Relaxed structures from a DFT study of an uncharged 180° domain wall in an SnS-type monolayer of SiSe

They can include metastable forms, forms that only their symmetry keeps from distorting, and reference structures, such as a clean host or a free molecule. Many lattices were held, and may come from another functional.

A free-standing sheet (12 Se and 12 Si atoms), relaxed in r2SCAN+rVV10:
24
Lattice="4.8183 0 0 0 21.2935 0 0 0 17" pbc="T T F"
Se 0.219 0 7.05
Se 0.219 10.647 7.05
Si 3.338 1.871 7.332
Si 3.441 5.323 7.341
Si 3.338 8.775 7.332
Si 1.918 12.518 7.332
Si 1.815 15.97 7.341
Si 1.918 19.422 7.332
Se 0.289 3.571 7.498
Se 0.289 7.076 7.498
Se 0.15 14.218 7.498
Se 0.15 17.722 7.498
Si 0.219 0 9.393
Si 0.219 10.647 9.393
Se 2.605 1.693 9.619
Se 2.605 8.954 9.619
Se 2.652 12.34 9.619
Se 2.652 19.601 9.619
Se 2.728 5.323 9.682
Se 2.529 15.97 9.682
Si 1.075 3.543 9.818
Si 1.075 7.103 9.818
Si 4.181 14.19 9.818
Si 4.181 17.75 9.818

A free-standing sheet (12 Se and 12 Si atoms), relaxed in r2SCAN+rVV10:
24
Lattice="4.8183 0 0 0 21.2935 0 0 0 17" pbc="T T F"
Si 3 1.774 7.227
Si 3 5.323 7.227
Si 3 8.872 7.227
Si 3 12.421 7.227
Si 3 15.97 7.227
Si 3 19.519 7.227
Se 4.665 0 7.425
Se 4.665 3.549 7.425
Se 4.665 7.098 7.425
Se 4.665 10.647 7.425
Se 4.665 14.196 7.425
Se 4.665 17.745 7.425
Se 2.256 1.774 9.575
Se 2.256 5.323 9.575
Se 2.256 8.872 9.575
Se 2.256 12.421 9.575
Se 2.256 15.97 9.575
Se 2.256 19.519 9.575
Si 0.591 0 9.773
Si 0.591 3.549 9.773
Si 0.591 7.098 9.773
Si 0.591 10.647 9.773
Si 0.591 14.196 9.773
Si 0.591 17.745 9.773

A free-standing sheet (12 Se and 12 Si atoms), relaxed in r2SCAN+rVV10:
24
Lattice="4.8183 0 0 0 21.2935 0 0 0 17" pbc="T T F"
Se 0.808 10.503 7.098
Se 4.448 21.15 7.098
Si 3.786 8.794 7.151
Si 1.471 19.44 7.151
Si 3.86 5.295 7.279
Si 1.396 15.942 7.279
Se 0.701 7.061 7.387
Se 4.556 17.708 7.387
Si 3.616 2.121 7.536
Se 0.755 3.549 7.491
Si 1.64 12.767 7.536
Se 4.501 14.196 7.491
Se 3.164 8.872 9.509
Si 1.207 10.301 9.464
Se 2.092 19.518 9.509
Si 4.049 20.947 9.464
Se 3.11 5.36 9.613
Se 2.147 16.007 9.613
Si 1.451 7.126 9.721
Si 3.805 17.773 9.721
Si 1.377 3.627 9.849
Si 3.88 14.274 9.849
Se 3.217 1.918 9.902
Se 2.039 12.565 9.902

A free-standing sheet (20 Se and 20 Si atoms), relaxed in r2SCAN+rVV10:
40
Lattice="4.8183 0 0 0 35.4891 0 0 0 17" pbc="T T F"
Se 0.219 0 7.019
Se 0.219 17.745 7.019
Si 3.35 1.891 7.302
Si 3.471 5.38 7.289
Si 3.484 8.872 7.278
Si 3.471 12.365 7.289
Si 3.35 15.853 7.302
Si 1.907 19.636 7.302
Si 1.785 23.124 7.289
Si 1.773 26.617 7.278
Si 1.785 30.109 7.289
Si 1.907 33.598 7.302
Se 0.299 3.602 7.471
Se 0.336 7.119 7.466
Se 0.336 10.625 7.466
Se 0.299 14.143 7.471
Se 0.139 21.346 7.471
Se 0.102 24.864 7.466
Se 0.102 28.37 7.466
Se 0.139 31.887 7.471
Si 0.219 0 9.357
Si 0.219 17.745 9.357
Se 2.616 1.711 9.588
Se 2.743 5.361 9.634
Se 2.741 8.872 9.631
Se 2.743 12.384 9.634
Se 2.616 16.033 9.588
Se 2.641 19.456 9.588
Se 2.513 23.105 9.634
Se 2.515 26.617 9.631
Se 2.513 30.128 9.634
Se 2.641 33.778 9.588
Si 1.095 3.575 9.786
Si 1.07 7.118 9.822
Si 1.07 10.627 9.822
Si 1.095 14.17 9.786
Si 4.161 21.32 9.786
Si 4.186 24.862 9.822
Si 4.186 28.371 9.822
Si 4.161 31.914 9.786

A free-standing sheet (20 Se and 20 Si atoms), relaxed in r2SCAN+rVV10:
40
Lattice="4.8183 0 0 0 35.4891 0 0 0 17" pbc="T T F"
Si 3 1.774 7.227
Si 3 5.323 7.227
Si 3 8.872 7.227
Si 3 12.421 7.227
Si 3 15.97 7.227
Si 3 19.519 7.227
Si 3 23.068 7.227
Si 3 26.617 7.227
Si 3 30.166 7.227
Si 3 33.715 7.227
Se 4.665 0 7.425
Se 4.665 3.549 7.425
Se 4.665 7.098 7.425
Se 4.665 10.647 7.425
Se 4.665 14.196 7.425
Se 4.665 17.745 7.425
Se 4.665 21.293 7.425
Se 4.665 24.842 7.425
Se 4.665 28.391 7.425
Se 4.665 31.94 7.425
Se 2.256 1.774 9.575
Se 2.256 5.323 9.575
Se 2.256 8.872 9.575
Se 2.256 12.421 9.575
Se 2.256 15.97 9.575
Se 2.256 19.519 9.575
Se 2.256 23.068 9.575
Se 2.256 26.617 9.575
Se 2.256 30.166 9.575
Se 2.256 33.715 9.575
Si 0.591 0 9.773
Si 0.591 3.549 9.773
Si 0.591 7.098 9.773
Si 0.591 10.647 9.773
Si 0.591 14.196 9.773
Si 0.591 17.745 9.773
Si 0.591 21.293 9.773
Si 0.591 24.842 9.773
Si 0.591 28.391 9.773
Si 0.591 31.94 9.773

A free-standing sheet (20 Se and 20 Si atoms), relaxed in r2SCAN+rVV10:
40
Lattice="4.8183 0 0 0 35.4891 0 0 0 17" pbc="T T F"
Si 3.782 15.879 7.13
Se 0.795 17.606 7.1
Si 1.474 33.624 7.13
Se 4.462 35.351 7.1
Si 3.856 8.865 7.243
Si 3.851 12.365 7.185
Si 1.401 26.609 7.243
Si 1.405 30.109 7.185
Si 3.86 5.359 7.321
Se 0.69 14.133 7.346
Si 1.396 23.103 7.321
Se 4.566 31.877 7.346
Se 0.71 10.618 7.403
Se 4.547 28.363 7.403
Si 3.61 2.128 7.538
Se 0.737 3.591 7.515
Se 0.712 7.116 7.463
Si 1.646 19.873 7.538
Se 4.519 21.335 7.515
Se 4.545 24.861 7.463
Se 3.121 12.403 9.537
Se 3.146 15.928 9.485
Si 1.201 17.391 9.462
Se 2.136 30.147 9.537
Se 2.11 33.673 9.485
Si 4.055 35.135 9.462
Se 3.119 8.901 9.597
Se 2.138 26.645 9.597
Se 3.099 5.386 9.654
Si 1.451 14.16 9.679
Se 2.157 23.131 9.654
Si 3.805 31.905 9.679
Si 1.442 7.154 9.815
Si 1.446 10.654 9.757
Si 3.814 24.899 9.815
Si 3.81 28.399 9.757
Se 3.204 1.913 9.9
Si 1.373 3.64 9.87
Se 2.052 19.657 9.9
Si 3.883 21.384 9.87

A free-standing sheet (12 Se and 12 Si atoms), relaxed in PBEsol:
24
Lattice="3.9927 0 0 0 22.8889 0 0 0 17" pbc="T T F"
Se 0.039 0 7.227
Se 0.039 3.815 7.227
Se 0.039 7.63 7.227
Se 0.039 11.444 7.227
Se 0.039 15.259 7.227
Se 0.039 19.074 7.227
Si 2.321 1.907 7.38
Si 2.321 5.722 7.38
Si 2.321 9.537 7.38
Si 2.321 13.352 7.38
Si 2.321 17.167 7.38
Si 2.321 20.981 7.38
Si 0.324 0 9.62
Si 0.324 3.815 9.62
Si 0.324 7.63 9.62
Si 0.324 11.444 9.62
Si 0.324 15.259 9.62
Si 0.324 19.074 9.62
Se 2.035 1.907 9.773
Se 2.035 5.722 9.773
Se 2.035 9.537 9.773
Se 2.035 13.352 9.773
Se 2.035 17.167 9.773
Se 2.035 20.981 9.773

A free-standing sheet (12 Se and 12 Si atoms), relaxed in PBEsol:
24
Lattice="3.9927 0 0 0 22.8889 0 0 0 17" pbc="T T F"
Se 0.181 0 7.209
Se 0.181 3.815 7.209
Se 0.183 7.629 7.209
Se 0.182 11.445 7.209
Se 0.182 15.259 7.209
Se 0.18 19.074 7.209
Si 2.182 1.907 7.406
Si 2.181 5.722 7.406
Si 2.178 9.537 7.406
Si 2.174 13.351 7.406
Si 2.175 17.166 7.406
Si 2.178 20.982 7.406
Si 0.178 0.001 9.594
Si 0.182 3.815 9.594
Si 0.185 7.63 9.594
Si 0.185 11.445 9.594
Si 0.181 15.259 9.594
Si 0.178 19.075 9.594
Se 2.179 1.907 9.791
Se 2.18 5.723 9.791
Se 2.177 9.537 9.791
Se 2.177 13.352 9.791
Se 2.176 17.167 9.791
Se 2.178 20.981 9.791

A free-standing sheet (20 Se and 20 Si atoms), relaxed in PBEsol:
40
Lattice="3.9927 0 0 0 38.1481 0 0 0 17" pbc="T T F"
Se 0.181 0 7.206
Se 0.226 3.813 7.218
Se 0.259 7.631 7.224
Se 0.259 11.443 7.224
Se 0.226 15.261 7.218
Se 0.181 19.074 7.206
Se 0.137 22.887 7.218
Se 0.104 26.705 7.224
Se 0.104 30.517 7.224
Se 0.137 34.335 7.218
Si 2.317 1.919 7.405
Si 2.481 5.735 7.389
Si 2.519 9.537 7.384
Si 2.481 13.339 7.389
Si 2.317 17.155 7.405
Si 2.039 20.993 7.405
Si 1.875 24.809 7.389
Si 1.837 28.611 7.384
Si 1.875 32.413 7.389
Si 2.039 36.229 7.405
Si 0.181 0 9.589
Si 0.422 3.829 9.605
Si 0.514 7.636 9.615
Si 0.514 11.438 9.615
Si 0.422 15.245 9.605
Si 0.181 19.074 9.589
Si 3.934 22.903 9.605
Si 3.841 26.71 9.615
Si 3.841 30.512 9.615
Si 3.934 34.319 9.605
Se 2.2 1.905 9.789
Se 2.243 5.723 9.778
Se 2.259 9.537 9.776
Se 2.243 13.351 9.778
Se 2.2 17.169 9.789
Se 2.156 20.979 9.789
Se 2.113 24.797 9.778
Se 2.097 28.611 9.776
Se 2.113 32.425 9.778
Se 2.156 36.243 9.789

A free-standing sheet (20 Se and 20 Si atoms), relaxed in PBEsol:
40
Lattice="3.9927 0 0 0 38.1481 0 0 0 17" pbc="T T F"
Se 0.038 0 7.227
Se 0.038 3.815 7.227
Se 0.038 7.63 7.227
Se 0.038 11.444 7.227
Se 0.038 15.259 7.227
Se 0.038 19.074 7.227
Se 0.038 22.889 7.227
Se 0.038 26.704 7.227
Se 0.038 30.518 7.227
Se 0.038 34.333 7.227
Si 2.321 1.907 7.38
Si 2.321 5.722 7.38
Si 2.321 9.537 7.38
Si 2.321 13.352 7.38
Si 2.321 17.167 7.38
Si 2.321 20.981 7.38
Si 2.321 24.796 7.38
Si 2.321 28.611 7.38
Si 2.321 32.426 7.38
Si 2.321 36.241 7.38
Si 0.325 0 9.62
Si 0.325 3.815 9.62
Si 0.325 7.63 9.62
Si 0.325 11.444 9.62
Si 0.325 15.259 9.62
Si 0.325 19.074 9.62
Si 0.325 22.889 9.62
Si 0.325 26.704 9.62
Si 0.325 30.518 9.62
Si 0.325 34.333 9.62
Se 2.035 1.907 9.773
Se 2.035 5.722 9.773
Se 2.035 9.537 9.773
Se 2.035 13.352 9.773
Se 2.035 17.167 9.773
Se 2.035 20.981 9.773
Se 2.035 24.796 9.773
Se 2.035 28.611 9.773
Se 2.035 32.426 9.773
Se 2.035 36.241 9.773

A free-standing sheet (20 Se and 20 Si atoms), relaxed in PBEsol:
40
Lattice="3.9927 0 0 0 38.1481 0 0 0 17" pbc="T T F"
Se 0.169 0.001 7.207
Se 0.214 3.812 7.215
Se 0.255 7.631 7.223
Se 0.262 11.444 7.224
Se 0.236 15.26 7.22
Se 0.194 19.075 7.207
Se 0.149 22.886 7.215
Se 0.108 26.705 7.223
Se 0.101 30.518 7.224
Se 0.127 34.334 7.22
Si 2.254 1.917 7.409
Si 2.455 5.737 7.393
Si 2.517 9.54 7.384
Si 2.499 13.342 7.386
Si 2.371 17.155 7.399
Si 2.102 20.992 7.409
Si 1.9 24.811 7.393
Si 1.839 28.614 7.384
Si 1.856 32.416 7.386
Si 1.984 36.229 7.399
Si 0.375 3.826 9.601
Si 0.503 7.639 9.614
Si 0.521 11.442 9.616
Si 0.459 15.244 9.607
Si 0.258 19.064 9.591
Si 3.981 22.9 9.601
Si 3.853 26.713 9.614
Si 3.835 30.516 9.616
Si 3.897 34.318 9.607
Si 0.105 38.138 9.591
Se 2.19 1.907 9.793
Se 2.233 5.722 9.78
Se 2.258 9.537 9.776
Se 2.251 13.35 9.777
Se 2.21 17.169 9.785
Se 2.165 20.981 9.793
Se 2.123 24.796 9.78
Se 2.098 28.611 9.776
Se 2.105 32.424 9.777
Se 2.145 36.243 9.785

A free-standing sheet (12 Se and 12 Si atoms), relaxed in LDA:
24
Lattice="3.9625 0 0 0 22.766 0 0 0 17" pbc="T T F"
Se 0.041 0 7.235
Se 0.041 3.794 7.235
Se 0.041 7.589 7.235
Se 0.041 11.383 7.235
Se 0.041 15.177 7.235
Se 0.041 18.972 7.235
Si 2.3 1.897 7.377
Si 2.3 5.692 7.377
Si 2.3 9.486 7.377
Si 2.3 13.28 7.377
Si 2.3 17.075 7.377
Si 2.3 20.869 7.377
Si 0.319 0 9.623
Si 0.319 3.794 9.623
Si 0.319 7.589 9.623
Si 0.319 11.383 9.623
Si 0.319 15.177 9.623
Si 0.319 18.972 9.623
Se 2.023 1.897 9.765
Se 2.023 5.692 9.765
Se 2.023 9.486 9.765
Se 2.023 13.28 9.765
Se 2.023 17.075 9.765
Se 2.023 20.869 9.765

A free-standing sheet (12 Se and 12 Si atoms), relaxed in LDA:
24
Lattice="3.9625 0 0 0 22.766 0 0 0 17" pbc="T T F"
Se 0.18 0 7.217
Se 0.179 3.794 7.218
Se 0.181 7.589 7.217
Se 0.181 11.383 7.217
Se 0.181 15.177 7.218
Se 0.18 18.972 7.217
Si 2.163 1.897 7.403
Si 2.159 5.691 7.403
Si 2.158 9.485 7.403
Si 2.16 13.28 7.403
Si 2.163 17.074 7.403
Si 2.165 20.868 7.403
Si 0.179 0 9.597
Si 0.177 3.795 9.597
Si 0.178 7.589 9.597
Si 0.181 11.383 9.597
Si 0.184 15.178 9.597
Si 0.182 18.972 9.597
Se 2.162 1.897 9.783
Se 2.162 5.692 9.783
Se 2.161 9.486 9.782
Se 2.161 13.28 9.783
Se 2.161 17.075 9.783
Se 2.162 20.869 9.782

A free-standing sheet (20 Se and 20 Si atoms), relaxed in LDA:
40
Lattice="3.9625 0 0 0 37.9433 0 0 0 17" pbc="T T F"
Se 0.18 0 7.216
Se 0.22 3.793 7.225
Se 0.251 7.59 7.23
Se 0.251 11.382 7.23
Se 0.22 15.178 7.225
Se 0.18 18.972 7.216
Se 0.14 22.765 7.225
Se 0.109 26.561 7.23
Se 0.109 30.354 7.23
Se 0.14 34.15 7.225
Si 2.287 1.907 7.401
Si 2.442 5.704 7.388
Si 2.48 9.486 7.384
Si 2.442 13.268 7.388
Si 2.287 17.064 7.401
Si 2.036 20.879 7.401
Si 1.881 24.675 7.388
Si 1.842 28.458 7.384
Si 1.881 32.24 7.388
Si 2.036 36.036 7.401
Si 0.18 0 9.594
Si 0.401 3.807 9.606
Si 0.491 7.594 9.616
Si 0.491 11.377 9.616
Si 0.401 15.165 9.606
Si 0.18 18.972 9.594
Si 3.922 22.778 9.606
Si 3.832 26.566 9.616
Si 3.832 30.349 9.616
Si 3.922 34.137 9.606
Se 2.18 1.895 9.78
Se 2.221 5.692 9.772
Se 2.235 9.486 9.77
Se 2.221 13.28 9.772
Se 2.18 17.077 9.78
Se 2.143 20.867 9.78
Se 2.102 24.664 9.772
Se 2.087 28.458 9.77
Se 2.102 32.251 9.772
Se 2.143 36.048 9.78

A free-standing sheet (20 Se and 20 Si atoms), relaxed in LDA:
40
Lattice="3.9625 0 0 0 37.9433 0 0 0 17" pbc="T T F"
Se 0.041 0 7.235
Se 0.041 3.794 7.235
Se 0.041 7.589 7.235
Se 0.041 11.383 7.235
Se 0.041 15.177 7.235
Se 0.041 18.972 7.235
Se 0.041 22.766 7.235
Se 0.041 26.56 7.235
Se 0.041 30.355 7.235
Se 0.041 34.149 7.235
Si 2.301 1.897 7.377
Si 2.301 5.692 7.377
Si 2.301 9.486 7.377
Si 2.301 13.28 7.377
Si 2.301 17.075 7.377
Si 2.301 20.869 7.377
Si 2.301 24.663 7.377
Si 2.301 28.458 7.377
Si 2.301 32.252 7.377
Si 2.301 36.046 7.377
Si 0.319 0 9.623
Si 0.319 3.794 9.623
Si 0.319 7.589 9.623
Si 0.319 11.383 9.623
Si 0.319 15.177 9.623
Si 0.319 18.972 9.623
Si 0.319 22.766 9.623
Si 0.319 26.56 9.623
Si 0.319 30.355 9.623
Si 0.319 34.149 9.623
Se 2.022 1.897 9.765
Se 2.022 5.692 9.765
Se 2.022 9.486 9.765
Se 2.022 13.28 9.765
Se 2.022 17.075 9.765
Se 2.022 20.869 9.765
Se 2.022 24.663 9.765
Se 2.022 28.458 9.765
Se 2.022 32.252 9.765
Se 2.022 36.046 9.765

A free-standing sheet (20 Se and 20 Si atoms), relaxed in LDA:
40
Lattice="3.9625 0 0 0 37.9433 0 0 0 17" pbc="T T F"
Se 0.17 0.001 7.217
Se 0.209 3.792 7.223
Se 0.247 7.59 7.23
Se 0.253 11.383 7.23
Se 0.23 15.177 7.227
Se 0.191 18.973 7.217
Se 0.151 22.764 7.223
Se 0.113 26.562 7.23
Se 0.107 30.354 7.23
Se 0.13 34.149 7.227
Si 2.229 1.906 7.405
Si 2.417 5.705 7.391
Si 2.479 9.488 7.384
Si 2.461 13.271 7.385
Si 2.338 17.065 7.397
Si 2.094 20.878 7.405
Si 1.906 24.677 7.391
Si 1.844 28.46 7.384
Si 1.862 32.243 7.385
Si 1.985 36.037 7.397
Si 0.357 3.804 9.603
Si 0.48 7.598 9.615
Si 0.498 11.381 9.616
Si 0.435 15.163 9.609
Si 0.248 18.963 9.595
Si 0.004 22.776 9.603
Si 3.843 26.57 9.615
Si 3.825 30.353 9.616
Si 3.887 34.135 9.609
Si 0.113 37.934 9.595
Se 2.172 1.896 9.783
Se 2.211 5.691 9.773
Se 2.235 9.486 9.77
Se 2.228 13.279 9.77
Se 2.19 17.077 9.777
Se 2.151 20.868 9.783
Se 2.111 24.663 9.773
Se 2.088 28.458 9.77
Se 2.095 32.251 9.77
Se 2.133 36.048 9.777
